Computed values

crystal & case & theory & remark & result \\
\hline
bare TiN(100) & reaction Hf(OiPr)4 → Hf(OiPr)3* + OiPr* (Hf(OiPr)4 = tetraisopropoxohafnium), 1.78 nm² cell & r²SCAN+rVV10 & - & Bader partial charge on the reacting Ti atom in the transition-state structure 1.75 e; Bader partial charge on the reacting N atom in the transition-state structure -1.87 e; Bader partial charge on the reacting Hf atom in the transition-state structure 2.27 e; Bader partial charge on the reacting O atom in the transition-state structure -1.22 e \\
bare rutile TiO2(110) & ligand transfer O* + CCl4 → O-CCl3* + Cl*, which hands Cl to a top Ti atom (originally bonded to 5 O), 1.15 nm² cell & r²SCAN+rVV10 & sensitive to the slab's thickness; the saddle may be that of another motion & net Bader charge on the reacting Ti atom at the saddle point 2.34 e; net Bader charge on the reacting O atom at the saddle point -1.10 e; net Bader charge on the reacting C atom at the saddle point 0.51 e; net Bader charge on the reacting Cl atom at the saddle point -0.63 e \\